First-principles data

We ran transition-state theory on r²SCAN+rVV10 on the reaction H2 → H* + H* on clean Co(0001) (0.84 nm² periodic slab, gas held at 10 Pa) (remark: this method missed its lab check on barriers; assumes that the H is carried off) and found that its log10 of the net turnover frequency in s⁻¹ at 150 °C, neglecting competing reactions is 5.3, its log10 of the net turnover frequency in s⁻¹ at 250 °C, neglecting competing reactions is 5.2, its log10 of the net turnover frequency in s⁻¹ at 350 °C, neglecting competing reactions is 5.2 and its log10 of the net turnover frequency in s⁻¹ at 450 °C, neglecting competing reactions is 5.1.
When the removal of one surface atom as H2O(g) on rearranged, otherwise bare β-Ga2O3(010) slab with H adatoms at an areal density of 2.9 nm⁻² (A = 1.37 nm² per surface cell) is calculated with HSE06//r²SCAN+rVV10 (remark: not checked against measurements; a rebuilt layer, which a real surface needn't reach; an upper bound), the removal energy at the easiest site found, with any ligands taken from the surface is 2.30 eV.
When the reaction MoF5* + SiH3* → MoF4* + SiH3F* on Si-terminated hexagonal MoSi2(10-11) is calculated with harmonic transition-state theory on rev-vdW-DF2 (remark: this method missed its lab check on barriers; the surface itself rearranges; the barrier may be too low, as DFT didn't follow the whole path), the common logarithm of the rate constant of the forward reaction in s⁻¹ per site, at 200 °C and unit coverages is 2.2, the common logarithm of the rate constant of the forward reaction in s⁻¹ per site, at 300 °C and unit coverages is 4.2, the common logarithm of the rate constant of the forward reaction in s⁻¹ per site, at 400 °C and unit coverages is 5.6 and the log10 of the reverse rate coefficient in s⁻¹ per surface site at 300 °C, for unit coverages of the reacting species is 3.4.
We ran ωB97M-V//ωB97X-D3(BJ) on the gas-phase dissociation OSiMe3⁻ → Si(O)Me2⁻ + CH3 (parent molecule: trimethylsiloxyl radical) (remark: not checked against measurements) and found that its dissociation energy at 0 K is 3.76 eV.
We ran harmonic transition-state theory on optB88-vdW//rev-vdW-DF2 on the surface reaction H2O_ads → OH_ads + H_ads on single-crystal Rh(211) (remark: the same calculation in rev-vdW-DF2 missed its lab check on barriers) and found that its log10 of the rate constant of the forward reaction in s⁻¹ at 200 °C is 6.6, its log10 of the rate constant of the forward reaction in s⁻¹ at 300 °C is 7.5, its log10 of the rate constant of the forward reaction in s⁻¹ at 400 °C is 8.2, its log10 of the reverse rate coefficient in s⁻¹ per surface site at 300 °C, for unit coverages of the reacting species is 3.6 and its log10 of the probability of reaction per surface impingement from the gas at 300 °C is -1.8.
When an O atom (bonded to 3 In and 1 Ga; 3.67 Å from the defect) at an O vacancy holding two H (charge 0; as two H on metals; the missing O was bonded to 2 In and 2 Zn; nearest metals Zn at 2.0 Å, In at 2.1 Å, In at 2.2 Å, Zn at 2.5 Å and Zn at 3.4 Å) in amorphous In-Ga-Zn oxide (In:Ga:Zn = 2:1:1) is calculated with DFT-r2SCAN (remark: such values missed their lab check; a learned potential made the glass), the ¹⁷O quadrupole coupling constant (C_Q) is 3.26 MHz and the electric field gradient asymmetry parameter is 0.15.
When gaseous Zn(C8H11N2)(tBu) (C8H11N2 has SMILES CC(C)N=Cc1ccc[n-]1) (from the crystal with space group P21/c, 4 formula units per primitive cell) is calculated with rev-vdW-DF2, the permanent electric dipole moment (μ) is 2.70 D, the mean Zn-N bond length is 2.028 angstrom and the mean Zn-C bond length is 1.978 angstrom.
We ran optB88-vdW//rev-vdW-DF2 on the reaction Ru(Me-amd)2* + H* → Ru(Me-amd)* + HMe-amd* on Ru(10-15) (HMe-amd: N,N'-dimethylacetamidine, Me-amd: N,N'-dimethylacetamidinate) (remark: this method puts whole depositions too far uphill) and found that its reaction energy at infinite separation of the adsorbed species is 0.03 eV.
When RuO4 adsorbed on a full inhibitor layer of octylphosphonic acid (bound by OctPO3H2 + OH* → PC8H18O3* + H2O; 0.7 per nm²) on SiOCH, modeled as methylated amorphous SiO2 with 2.8 Si-CH3 and 1.4 OH per nm² (slab cell with a surface area of 1.45 nm²) is calculated with r²SCAN+rVV10 (remark: one patch of a glass that a learned potential made; the slab may have a lower form), the shortest distance from the molecule's O to the surface's Si is 3.18 angstrom, the height of the precursor Ru atom above the topmost heavy atom of the undisturbed layer is -2.2 angstrom and the Bader charge of the adsorbate is -0.05 e.
When an O atom (bonded to 1 In, 1 Ga and 1 Zn at 1.84 to 2.05 Å) (the lower in coupling of 2 such) in amorphous InGaZnO4 of low density (4.75 g/cm³) (defect-free, quenched sample 5) is calculated with HSE06 on r²SCAN geometries (remark: such values missed their lab check; a learned potential made the glass), the ¹⁷O quadrupole coupling constant (C_Q) is 4.72 MHz.
We ran PBE0-D3(BJ) on gaseous In(hmds)3 (hmds: bis(trimethylsilyl)amido) and found that its permanent electric dipole moment is 0.01 D, its E_HOMO is -6.74 eV, its theoretical energy difference between the LUMO and the HOMO is 5.91 eV, its ZPE is 1804.4 kJ/mol, its S⦵(298 K) is 1119 J/(mol K) and its harmonic wavenumber of the strongest infrared band is 881 cm⁻¹.
We ran optB88-vdW//r²SCAN+rVV10 on the reaction Mo(PhEt)2 → Mo(PhEt)* + PhEt (Mo(PhEt)2 = bis(ethylbenzene)molybdenum) on NH2/NH-terminated amorphous Si3N4 (4.3 NH2/nm², 4.3 NH/nm²) (slab cell with a surface area of 1.16 nm²) (remark: r2SCAN+rVV10 missed its lab check on barriers; a lower path may exist; crowded by its periodic images; from a constrained structure, not a true saddle; its edge-sharing tetrahedra may be unusually reactive; one patch of a glass that a learned potential made; the slab has a lower form) and found that its surface reaction barrier starting from the adsorbed state is 1.74 eV.
We ran rev-vdW-DF2//r²SCAN+rVV10 on the etch step *Al + *OH + HCl(g) + H2O(g) → *Al-Cl + H2O(g) + H2O(g) (HCl turning OH into H2O, with H2O as the proton's relay) on hydroxylated α-Al2O3(0001), with 15.3 bridging OH per nm² (1.37 nm² cell) (remark: not checked against measurements; a barrierless path may exist; a higher saddle may lie on the way; a lower path may exist; the saddle covers only a later part of the step; the saddle covers only part of the step; the saddle may be that of another motion) and found that its Ea,rev (from the adsorbed products) is 0.32 eV.
We ran DFT-PBEsol on polar orthorhombic Hf0.5Zr0.5O2 (space group 29) with cation-site Mg at 3.12% and compensating O vacancies on 1.56% of the O sublattice (Zr16Hf15MgO63 SQS (one configuration), (111) film, in-plane strain +2% biaxial, single domain, long axis labelled 1, polarization axis labelled 3 with its sense taken from the fluorite parent) (remark: not checked against measurements) and found that its piezoelectric coefficient e33 is -1.17 C/m2, its piezoelectric coefficient e31 is -2.04 C/m2, its piezoelectric coefficient e32 is -1.67 C/m2, its piezoelectric coefficient e15 is -0.33 C/m2 and its piezoelectric coefficient e24 is 0.77 C/m2.
When the gas-phase dissociative ionization e⁻ + Ir(EtCp)2 → Ir(EtCp)⁺ + EtCp + 2 e⁻ is calculated with B2GP-PLYP-D3(BJ)//ωB97X-D3(BJ) (remark: not checked against measurements), the thermodynamic threshold (T = 0 K) is 11.09 eV.
When an unsupported (100) nanosheet of 8 cation layers taken from cubic rock-salt MgO (Fm-3m) (2 by 2 cell, each surface having taken up 2 HCl for every 35 Å²) is calculated with r²SCAN+rVV10 (remark: not checked against measurements; sensitive to the arrangement of H; the k-mesh can miss a band edge), the ionisation energy I measured to the upper of the slab's two vacuum levels is 8.71 eV, the IP (surface with the lower vacuum level) is 7.07 eV, the electron affinity of the surface with the higher vacuum level is 4.41 eV, the χ (surface with lower E_vac) is 2.77 eV and the theoretical Eg (counting any surface states) is 4.30 eV.